Simulation summary

## AuAsTe, slab cut parallel to the (010) plane, about 8 Å thick (on the ordered crystal's own axes)
HSE06 results
average DOS within approximately ±0.2 eV of the Fermi level: 0.259 states/eV per atom